orthorhombic Ta₁₆Au₃C₈Sb₃ (Imm2, orthorhombic) was studied in r²SCAN, where its crystallographic density Dx equals 14.42 g cm⁻³, its E_compound − E_competing phases equals 41 meV/atom, its energy of cohesion equals 7.40 eV atom⁻¹ and its electronic density of states at the Fermi level N(EF) equals 0.36 per eV per atom. Within r2SCAN+rVV10, trigonal MgAl₂CS₂ (P3̄m1, trigonal) is found to have an average volume per atom of 15.6 Å³ per atom. Within HSE06, Ca4ScGaAl2O10 (P21/c) is found to have a crystallographic density Dx of 3.68 g cm⁻³ and an E_compound − E_competing phases of 32 meV/atom. Within r²SCAN, hexagonal SrBeGeO₄ (P6₃, hexagonal) is found to have a crystallographic density Dx of 4.34 g cm⁻³, an E_compound − E_competing phases of 20 meV/atom and an energy of cohesion of 5.59 eV atom⁻¹.